First-principles data

compound; system; functional; remark; harmonic wavenumber [cm-1]
SiO2(101) (α-cristobalite, 4.9 single silanols/nm²); band of the Hf-O stretch of O bonded to Hf and Sn (one mode per cell) at the reacting site after the step Sn-O-H* + HfCl4 → Sn-O-HfCl3* + HCl (earlier: SnCl4 binds at O-H and loses Cl as HCl, then H2O replaces the grafted group's Cl with OH, releasing HCl (three times)), supercell cross-section 1.6 nm²; r2SCAN+rVV10; "such values missed their lab check in r2SCAN+rVV10; the product may have lower forms; less sure, as it couples to atoms that were held"; 608